## monoclinic HfO2 (space group P21/c), N on O's site, on the O site with 3 Hf neighbours at a mean 2.08 Å, net spin 1 μB at charge +4 and 0 μB at charge +3, in a metastable form at charge +4
DFT (r2SCAN) results
remark: it has rearranged away from the named sites; one charge is never the lowest (negative U); from an extrapolated curve; such values missed their lab check
Franck–Condon shift dFC in charge state +4, from the geometry of charge state +3: 1.19 eV
dimensionless Huang–Rhys coupling constant S for the defect relaxing in charge state +4 from its charge +3 geometry: 29